First-principles data

| formula | system | method | residual O vacancy count | residual Si vacancy count | number of surviving interstitials, off-site atoms and antisites | number of atoms that replaced another atom of the same element | final PKA distance d$_{final}$ from its starting site [angstrom] |
|---|---|---|---|---|---|---|---|
| SiO$_{2}$ | recoil event initiated on the oxygen sublattice, α-quartz structure, bonded to 2 Si, 180-atom cell at 0 K, kicked along [1 -0.75 -0.25 0.2], 66° from pointing at a bonded neighbour, on a line that passes 1.4 Å from the O atom 3.0 Å ahead, one trajectory after a recoil of 17.2 eV | r2SCAN molecular dynamics | 1 | 0.00 | 2 | 0.00 | 3.4 |